compound, theory, remark, breaking Al-F bond distance at the TS [angstrom], "imaginary frequency of the transition state (magnitude, rigid slab) [cm^-1]", net adsorbate charge at the transition state from Bader analysis [e], ZPE(TS) − ZPE(reactant state) [eV]
decomposition AlH3F* → AlH3* + F* over Al-terminated γ-TiAl(110), rev-vdW-DF2, "the barrier may be far too high, as the path may not begin at the reactant's lowest pose", 3.32, 83, -1.95, -0.02